DFT results

Formula  Method  Remark  Result
Pnnm FeAs2(010) on Cmcm Ta3N5(110)  r2SCAN+rVV10  -  work of separation 0.631 J/m²; shortest distance across 1.84 Å; interface dipole 0.602 eV
CuAu3(111) on CaMg2N2(0001)  r2SCAN+rVV10  this method failed a lab check: work of separation  work of separation 1.27 J/m²
I4/mcm TiSb2(110) on Fm-3m HfN(100)  r2SCAN+rVV10  -  work of separation 1.64 J/m²; shortest distance across 2.95 Å; contact potential 2.80 eV
Pm-3m TmTl(111) on P63/mcm Sc5Si3(0001)  r2SCAN+rVV10  -  work of separation 2.08 J/m²; shortest distance across 2.80 Å; contact potential 0.533 eV
Im-3m Ta(110) on R-3 ZnSnF6(01-12)  r2SCAN+rVV10  this method failed a lab check: work of separation  work of separation 2.23 J/m²
RuAl(110) on As2Te3(100), fit 4  r2SCAN+rVV10  this method failed a lab check: work of separation  work of separation 1.91 J/m²
Ge2Sb2Te5(0001) on GaP(110)  r2SCAN+rVV10  -  work of separation 0.319 J/m²; shortest distance across 3.03 Å; interface dipole -0.402 eV
P63/mmc Mg(0001) on R-3m RbDyS2(0001), fit 2  r2SCAN+rVV10  this method failed a lab check: work of separation  work of separation 0.200 J/m²
F-43m CuCl(110) on Pnma Ca2Si(011)  r2SCAN+rVV10  -  work of separation 1.73 J/m²; shortest distance across 2.23 Å; interface dipole 1.48 eV
Li(110) on Cu3Al(100), fit 2  r2SCAN+rVV10  -  work of separation 1.93 J/m²; shortest distance across 2.39 Å; contact potential -1.67 eV
Cu(110) on Cu2CdGeTe4(110)  r2SCAN+rVV10  this method failed a lab check: work of separation  work of separation 1.58 J/m²
CdCN2(01-12) on La2Si2O7(001)  r2SCAN+rVV10  -  work of separation 0.771 J/m²; shortest distance across 2.20 Å; interface dipole -0.436 eV
Ag(110) on monoclinic Ga2O3(100)  r2SCAN+rVV10  this method failed a lab check: work of separation  work of separation 0.799 J/m²
Pa-3 PtP2(110) on F-43m CdS(110), fit 2  r2SCAN+rVV10  -  work of separation 1.23 J/m²; shortest distance across 2.47 Å; interface dipole 0.109 eV
NbRh3(110) on Y2O3(110)  r2SCAN+rVV10  this method failed a lab check: work of separation  work of separation 2.50 J/m²
CoSi2(110) on Ta2N(10-10)  r2SCAN+rVV10  -  work of separation 3.60 J/m²; shortest distance across 2.04 Å; contact potential 0.830 eV
NaBiO3(0001) on AlInN2(010) [wurtzite (10-10)]  r2SCAN+rVV10  -  work of separation 0.929 J/m²; shortest distance across 2.14 Å; interface dipole -1.47 eV
BaMoO3(100) on La2SiO5(10-1)  r2SCAN+rVV10  this method failed a lab check: work of separation  work of separation 1.40 J/m²
TlCl(110) on rhombohedral Al2O3(01-12)  r2SCAN+rVV10  -  work of separation 0.606 J/m²; shortest distance across 2.41 Å; interface dipole -0.664 eV
Mo(100) on Na4OI2(001)  r2SCAN+rVV10  this method failed a lab check: work of separation  work of separation 0.747 J/m²
Cu2SiS3(010) on Cu2O(110)  r2SCAN+rVV10  -  work of separation 0.807 J/m²; shortest distance across 2.18 Å; interface dipole 0.222 eV
Pr(0001) on Cr3C2(001)  r2SCAN+rVV10  -  work of separation 2.91 J/m²; shortest distance across 2.63 Å; contact potential -1.48 eV
baddeleyite-structured HfO2(111)/Cu(001) interface  r2SCAN+rVV10  this method failed a lab check: a work of adhesion's change between two substrates  work of separation 1.05 J/m²; work of adhesion (at most twice the metal's surface energy) 1.05 J/m²; contact angle 119 degrees
P63mc InN(10-10) on Immm K2PtS2(011)  r2SCAN+rVV10  -  work of separation 1.17 J/m²; shortest distance across 2.62 Å; interface dipole 2.38 eV